| Formula | Space group | System | Method | Remark | Result |
|---|---|---|---|---|---|
| Pt10In2CTe | #47 | - | PBE | - | mean atomic volume 16.7 Å³/atom |
| beta-AgBiSe2 | - | - | PBE | doubtful: the gap is so narrow that the bands may be crossed or inverted | theoretical direct gap E_g,dir 0.801 eV |
| intermetallic BaSrGa8 | #12 | +2% uniaxial deformation along [100], cell otherwise fixed | SCAN | - | N(E) within ~0.2 eV of E_F 0.235 states/eV per atom |
| CuTaO3 | R-3c | - | PBE | - | Debye characteristic temperature from elastic data 402.4 K |
| Ba2Mg2MnF10 | C2/m | - | PBE+U | - | formation energy -3.81 eV atom⁻¹ |
| niobium tungsten oxide (NbWO5) | #107 | - | r²SCAN | - | N(E) within ~0.2 eV of E_F 0.272 states/eV per atom |
| TiNbSi4 | Amm2 | - | PET-OMat-S (machine-learned potential) | without LO-TO splitting | highest phonon wavenumber at q = 0 (without LO–TO splitting) 437 1/cm |
| Hf3TiN2 | Amm2 | - | PBE | - | N(E) within ~0.2 eV of E_F 0.438 states/eV per atom |